CrMn₂Al (space group P4/mmm)
functional: PBEsol+DMFT
maximum dynamically screened moment of a d shell in the paramagnetic state: 0.520 Bohr magnetons
largest unscreened (instantaneous) d-shell local moment: 2.020 Bohr magnetons

Zn₂Al₃MnS₈ (space group R3̄m)
functional: PBEsol+DMFT
maximum dynamically screened moment of a d shell in the paramagnetic state: 3.896 Bohr magnetons
largest unscreened (instantaneous) d-shell local moment: 4.026 Bohr magnetons

Cr₄GeSe₈ (space group R3̄m), Mn_Cr defect (site 2 of 2), 1 out of 8
functional: PBEsol+DMFT
maximum dynamically screened moment of a d shell in the paramagnetic state: 3.352 Bohr magnetons
largest unscreened (instantaneous) d-shell local moment: 3.570 Bohr magnetons

V₂CS₂ (space group P3̄m1), v_C (q = 0) defect, 35-atom host supercell
functional: PBEsol+DMFT
maximum dynamically screened moment of a d shell in the paramagnetic state: 0.223 Bohr magnetons
largest unscreened (instantaneous) d-shell local moment: 1.779 Bohr magnetons

CoCu₂Al (space group R3m), (112̄0)-oriented surface, 5.2 Å thin film
functional: PBEsol+DMFT
maximum dynamically screened moment of a d shell in the paramagnetic state: 1.074 Bohr magnetons
largest unscreened (instantaneous) d-shell local moment: 1.624 Bohr magnetons
quasiparticle mass renormalisation: 2.420

Ni₂PtF₈, (001)-oriented film, roughly 8 angstroms thick, using the ordered phase's crystallographic axes, outermost fluorine atoms replaced by chlorine
functional: PBEsol+DMFT
maximum dynamically screened moment of a d shell in the paramagnetic state: 1.924 Bohr magnetons
largest unscreened (instantaneous) d-shell local moment: 1.947 Bohr magnetons

YNiO3 (space group R-3c), neutral Y vacancy, 40-atom cell
functional: PBEsol+DMFT
maximum dynamically screened moment of a d shell in the paramagnetic state: 0.662 Bohr magnetons
largest unscreened (instantaneous) d-shell local moment: 1.382 Bohr magnetons

RuCo₃Ge₃Si (space group R3)
functional: PBEsol+DMFT
maximum dynamically screened moment of a d shell in the paramagnetic state: 0.279 Bohr magnetons
largest unscreened (instantaneous) d-shell local moment: 1.430 Bohr magnetons

PdAu₃Cu₄Sn₄ (space group I4mm)
functional: PBEsol+DMFT
maximum dynamically screened moment of a d shell in the paramagnetic state: 0.017 Bohr magnetons
largest unscreened (instantaneous) d-shell local moment: 0.664 Bohr magnetons
quasiparticle mass renormalisation: 1.002

antiperovskite Co₃SnC (space group Pm3̄m), B_C defect, 1 out of 7
functional: PBEsol+DMFT
maximum dynamically screened moment of a d shell in the paramagnetic state: 0.279 Bohr magnetons
largest unscreened (instantaneous) d-shell local moment: 1.420 Bohr magnetons

GdFe₂B₂ (space group I4/mmm), V_Fe (q = 0) defect, 25-atom host supercell
functional: PBEsol+DMFT
maximum dynamically screened moment of a d shell in the paramagnetic state: 0.530 Bohr magnetons
largest unscreened (instantaneous) d-shell local moment: 1.777 Bohr magnetons

YCu7O12 (space group Im-3)
functional: PBEsol+DMFT
maximum dynamically screened moment of a d shell in the paramagnetic state: 0.157 Bohr magnetons
largest unscreened (instantaneous) d-shell local moment: 0.989 Bohr magnetons